DFT results

xenotime yttrium(III) phosphate [I4<sub>1</sub>/amd] by DFT (r2SCAN) → κ<sub>L</sub>,max/κ<sub>L</sub>,min at 600 K (r2SCAN, BTE) 1.52, smallest principal value of the lattice thermal conductivity tensor at 600 K from the Boltzmann transport equation with r²SCAN 7.09 W/mK, mean phonon Γ/ω at 600 K (r2SCAN BTE) 2.0 %, κ<sub>L</sub> along the highest-κ direction at 600 K (r2SCAN, BTE) 10.78 W/mK, κ-weighted median phonon MFP (r2SCAN, BTE, 600 K) 19.6 nm, average lattice thermal conductivity κ<sub>L</sub> at 600 K without isotope scattering (Boltzmann transport equation, r2SCAN) 8.33 W/mK